Compound	Case	Method	Remark	Transition-state Bader charge of the reacting O atom [e]	Transition-state Bader charge of the reacting H atom [e]	Transition-state Bader charge of the reacting La atom [e]	Transition-state Bader charge of the reacting C atom [e]
a-SiO$_{2}$ with a surface OH coverage of 4.1 per nm²	reaction O-H* + LaCp3 → O-La(C5H5)2* + CpH (LaCp3 = tris(cyclopentadienyl)lanthanum) at a full inhibitor layer of (dimethylamino)trimethylsilane (bound by SiMe3(NMe2) + H* → SiC3H9* + C2H7N; 2.8 per nm²), less one molecule per cell,, 1.45 nm² cell	r2SCAN+rVV10	one patch of a glass that a learned potential made; the slab has a lower form	-1.51	0.46	1.95	-0.20